First-principles data

[DFT-HSE06] V_O–2F complex near the interface of m-HfO₂(001) on a-SiO₂, 5.9 Å into the monoclinic HfO2 from interface 1 (remark: one site in one model; its depth differs with its charge; not checked against measurements): total detachment energy of 2 F to free atoms at unchanged charge state +2 = 6.43 eV, total detachment energy of 2 F to free atoms at unchanged charge state +1 = 8.71 eV, total detachment energy of 2 F to free atoms at unchanged charge state 0 = 11.38 eV, total detachment energy of 2 F to free atoms at unchanged charge state -1 = 11.20 eV, total detachment energy of 2 F to free atoms at unchanged charge state -2 = 11.12 eV, binding energy (positive if bound) relative to 2 free F atoms (Fermi level at the VBM of monoclinic HfO2) = 6.43 eV
[DFT-HSE06] oxygen vacancy with 2 added fluorine atoms near the interface of SiO₂ deposited on 4H-SiC(11-20), 0.6 Å into the amorphous SiO2 from interface 1 (remark: one site in one model; not checked against measurements): total detachment energy of 2 F to free atoms at unchanged charge state 0 = 8.95 eV, binding energy (positive if bound) relative to 2 free F atoms (Fermi level at the VBM of 4H-SiC) = 8.81 eV, binding energy (positive if bound) relative to 2 free F atoms (Fermi level at mid-gap of 4H-SiC) = 8.95 eV, binding energy (positive if bound) relative to 2 free F atoms (Fermi level at the CBM of 4H-SiC) = 8.95 eV